Q: What does r²SCAN give for C on O's site next to S on O's site in β-Ga2O3 [C2/m] (charge 0, on the O site with 3 Ga at 1.84 to 1.94 Å) (remark: such values missed their lab check, which had only other elements)?
A: The Ga 2p binding-energy shift from the defect-free crystal in the initial-state approximation (average of 2 atoms 2.3 Å from the defect center) is -0.28 eV, the Ga 2p binding energy shift relative to defect-free bulk in the initial-state approximation (single atom 2.4 Å from the defect centre) is -0.08 eV, the Ga 2p binding-energy shift from the defect-free crystal in the initial-state approximation (average of 2 atoms 2.6 Å from the defect center) is 0.40 eV and the Ga 2p binding energy shift relative to defect-free bulk in the initial-state approximation (single atom 2.7 Å from the defect centre) is 0.41 eV.